Calculated properties

Formula  Case  Functional  Remark  Result
S substituting for Si at the (110) twin boundary in MnP-type NiSi  one solute atom per 0.68 nm²  RPBE  not checked against measurements; the fracture surfaces are metastable  change in ideal work of separation per segregant atom, Rice-Wang thermodynamic model, segregant at its most favourable site on either fracture surface (negative if embrittling) -2.29 eV
interfacial Mn in the Ru(0001)/Ti-TiN(111) coincidence interface (Ti-terminated TiN)  solute coverage 1 atom per 1.01 nm², 16:13 coincidence cell, 13.9° rotation, TiN strained 0.3% and 0.3%  RPBE  the same calculation in r2SCAN missed its lab check; an idealized interface, with no sites tried inside the TiN; the conductor would break within itself first  Rice-Wang strengthening energy per solute atom (positive = strengthening, negative = embrittling), solute remaining on the TiN surface 0.65 eV